First-principles data

an isolated slab with 8 metal-atom layers built from bulk ferroelectric Pca21 HfO<sub>2</sub> in the (011) orientation (c as the polar axis, negative surface decorated with H⁺ and positive surface with OH⁻, 3 of each per 1×2 cell of area 74 Å²) was studied in r2SCAN+rVV10 (remark: not checked against measurements; it may have no barrier to the lower form; only metastable), where its mean cation–O bond length for 2-coordinate O on the positively polarized surface equals 1.97 Å, its mean Bader partial charge on oxygen atoms bridging 2 cations at the face toward which the polarization points equals -1.26 e, its mean cation–O bond length for 3-coordinate O on the positively polarized surface equals 2.10 Å, its mean Bader partial charge on oxygen atoms bridging 3 cations at the face toward which the polarization points equals -1.29 e, its mean bond distance to the cation for 1-coordinate OH on the positively polarised face equals 1.94 Å and its mean Bader charge on OH bonded to 1 cation at the positive polar face equals -0.63 e.
Within r2SCAN+rVV10, a free-standing Hf<sub>0.5</sub>Zr<sub>0.5</sub>O<sub>2</sub> slab (parent phase: non-polar orthorhombic Pbcn, orientation: (010), cation layers: 2) (orientation given in the axes of a 4.9 × 5.7 × 5.2 Å cell, Hf planes alternating with Zr planes, both faces clean) (remark: not checked against measurements; it may have no barrier to the lower form; only metastable) is found to have an avg. O bond length (O CN = 2, lower-E<sub>vac</sub> side) of 1.99 Å, an average QTAIM atomic charge of O coordinated to 2 cations at the surface with the lower vacuum level of -1.26 e, an avg. O bond length (O CN = 3, lower-E<sub>vac</sub> side) of 2.08 Å and an average QTAIM atomic charge of O coordinated to 3 cations at the surface with the lower vacuum level of -1.29 e.